Simulation summary

ZrPtGe2 in Pmn21, #31
functional: PET-OMat-S (machine-learned potential)
bulk elastic modulus: 114 GPa

RuCo3Ni2 in Pmmm, #47
functional: GGA-PBEsol
bulk elastic modulus: 243 GPa

RuNiGe2 in Pmn21
functional: GGA-PBEsol
bulk elastic modulus: 185 GPa

In3PAsSb in Cm, #8
functional: LDA
bulk elastic modulus: 58 GPa

Zn2Hg2S3Se in Pmm2, #25
functional: PET-MAD-S 1.6 (machine-learned potential)
bulk elastic modulus: 62 GPa

Cd2MgZnS3Te in Pm, #6
functional: GGA-PBEsol
bulk elastic modulus: 56 GPa

CrFeAs in P4/nmm
functional: MACE-MPA-0 (machine-learned potential)
bulk elastic modulus: 144 GPa

CoPtNi6Si8 in Pm
functional: PET-OMat-S (machine-learned potential)
bulk elastic modulus: 171 GPa

Zn2STe in P3m1, #156
functional: Stillinger-Weber (force field)
bulk elastic modulus: 95 GPa

In5P4Sb in I-4m2, #119
functional: PET-OMat-S (machine-learned potential)
bulk elastic modulus: 52 GPa

vacancy-ordered double perovskite cesium tin(IV) iodide
functional: GGA-PBEsol
bulk elastic modulus: 12 GPa

Si4Sn3Ge in P-43m, #215
functional: r²SCAN
bulk elastic modulus: 68 GPa

Al6As2PSb3 in Cm, #8
functional: SevenNet-l3i5 (machine-learned potential)
bulk elastic modulus: 57 GPa

SnSi3Ge2C2 in Cm, #8
functional: PET-MAD-S 1.6 (machine-learned potential)
bulk elastic modulus: 105 GPa

Ga4TeSeS2 in Pm, #6
functional: GGA-PBE
bulk elastic modulus: 32 GPa

Cd4P6ICl in C2, #5
functional: PET-OMat-S (machine-learned potential)
bulk elastic modulus: 39 GPa